We ran optB88-vdW on a thin film exposing the (110) face of Ru4RhAl5 (around 9 Å thick, {310} surface in the parent cubic setting, substitutional Pt on the outermost Al sites) and found that its density of states within about 0.2 eV of the Fermi energy is 1.006 states/eV per atom. When a neutral vacant Te site (Vac_Te) in rhombohedral MgTe (magnesium telluride) in R-3m (28-site supercell, μ_Mg at the Mg-rich limit) is calculated with HSE06+D3(BJ) (remark: doubtful: it includes the strain energy of another functional's geometry), the formation energy E_f is 2.07 eV. We ran HSE06 hybrid DFT on tetragonal MgAg2GeS4(1 0 0) surface in I-4 (14.1 Å thick) and found that its E_surf is 0.55 J/m². When β-SrHN(0 1 0) surface (9.7 Å thick) is calculated with vdW-DF-cx, the conduction band minimum below the vacuum level is 2.03 eV. When tetragonal HfTiMoNi(1 1 0) surface in P4mm (6.7 Å thick) is calculated with HSE06 hybrid DFT, the density of states within about 0.2 eV of the Fermi energy is 0.675 states/eV per atom. When trigonal YTlGeBr6 in P312 is calculated with r2SCAN meta-GGA, the formation energy is -1.50 eV per atom. We ran r2SCAN+rVV10 on rhombohedral Ba2NiCu(11-20) surface in R3m (8.6 Å thick) and found that its density of states within about 0.2 eV of the Fermi energy is 0.799 states/eV per atom. We ran HSE06 hybrid DFT on triclinic MgCd4S3Se2 in P1 and found that its calculated largest gap near EF is 1.830 eV and its calculated HOMO-LUMO gap is 1.830 eV. When O-site N (N_O) (site 1 of 3) in orthorhombic GeGa2O4 in Ama2 (1/24 substitution) is calculated with HSE06 hybrid DFT, the ΔE_sub is 4.64 eV. We ran DFT (PBEsol) on hexagonal Ca2Mg3Ag(10-10) surface in P63/mmc (10.5 Å thick) and found that its density of states within about 0.2 eV of the Fermi energy is 0.771 states/eV per atom. We ran r2SCAN meta-GGA on Zn-site Al (Al_Zn) (site 2 of 5) in tetragonal TiAg3Zn12 in P4/mmm (4.17% Al substitution) and found that its unit-cell parameter a is 3.993 Å, its lattice constant c is 14.91 Å, its doped-site bond distance d_avg, averaged over the 12 nearest neighbours is 2.782 Å and its relative change in volume per atom is 0.475 %. When the (100) surface of Nb6WRh in I4/mmm (6.8 Å film) is calculated with r2SCAN meta-GGA, the E_surf is 2.53 J/m².